Calculated properties

V_O with added H near the a-SiO2/a-InGaZnO4 interface, z = 5.6 Å into amorphous SiO2, with z = 0 at interface 1 | HSE (remark: one site in one model; not checked against measurements) | energy to release H to an interstitial site 4.1 Å into amorphous SiO2, Fermi level at the CBM of amorphous InGaZnO4 1.44 eV